{"compound": "LiSrAs", "space_group": "Pnma", "system": "(010) surface, 9.0 Å film", "method": "r²SCAN+rVV10", "ionization potential [eV]": 3.19}
{"compound": "(010) Hf6C5O surface", "space_group": "C2/m", "system": "9.8 Å slab", "method": "DFT (PBEsol)", "remark": "doubtful", "density of states within about 0.2 eV of the Fermi level [states/eV per atom]": 0.395}
{"compound": "Cd5Zn2STe6", "space_group": "P1", "system": "neutral S interstitial, 28-atom cell, from the pure elements", "method": "AM05", "remark": "doubtful: it includes the strain energy of another functional's geometry", "defect formation energy [eV]": 1.01}
{"compound": "NbAgIn2", "space_group": "P4/mmm", "system": "neutral In vacancy, 32-atom cell, from the pure elements", "method": "MS-B86bl", "remark": "doubtful: it includes the strain energy of another functional's geometry", "defect formation energy [eV]": 1.63}
{"compound": "BaSrCd2Cr4O16", "space_group": "P-4m2", "method": "DFT (r2SCAN)", "remark": "doubtful", "hole mass (harmonic mean over directions) [m_e]": 2.290}
{"compound": "K2YSbS4", "space_group": "P2/m", "system": "neutral copper in an interstitial position (Cu_i), 32-site supercell", "method": "r²SCAN+D3(BJ)", "net spin moment of the cell [μB]": 1, "largest spin moment on one atom [μB]": 0.201}
{"compound": "HgCoC4N4S4", "space_group": "I-4", "system": "B substituting for C, 25% B", "method": "DFT (PBEsol)", "net spin moment of the cell [μB]": 4, "largest spin moment on one atom [μB]": 2.452}
{"compound": "orthorhombic magnesium germanium nitride", "system": "bismuth at the magnesium position (BiMg), 1 of 8 replaced", "method": "BEEF-vdW", "net spin moment of the cell [μB]": 0.999, "largest spin moment on one atom [μB]": 0.324}
{"compound": "Hf4Ni7PdSn4", "space_group": "P-43m", "method": "BEEF-vdW", "volume [Å³ per atom]": 16.0}
{"compound": "Cs2TlAs", "space_group": "Amm2", "method": "HLE16", "remark": "doubtful", "mean electronic relative permittivity": 6.609, "long-wavelength refractive index (mean over directions)": 2.571}
{"compound": "Ir3Co4", "space_group": "R-3m", "method": "DFT (r2SCAN)", "calculated band gap [eV]": 0.00}
{"compound": "(010) Nb5Al surface", "space_group": "Cmmm", "system": "13.6 Å slab", "method": "DFT (PBEsol)", "work function [eV]": 4.81}